DFT results

gas-phase reaction AlCl3 + H2O → AlCl2(OH) + HCl / r2SCAN-D4//PBE0-D3(BJ) (remark: not checked against measurements) / reaction enthalpy at 298 K 14.9 kJ mol⁻¹
monoclinic Ga$_2$O$_3$, Li atom occupying a Ga lattice site ($\mathrm{Li_{Ga}}$), Ga sublattice position coordinated by 6 O atoms, mean separation 2.00 Å, total spin magnetization 1 μB (charge state -1), 0 μB (charge state -2), metastable state of the -1 defect / DFT-r2SCAN (remark: the host also self-traps holes; from an extrapolated curve; such barriers missed their lab check, and real ones can be far lower) / classical h⁺ capture barrier (CCD curve crossing, q$_{initial}$ = -2) 0.05 eV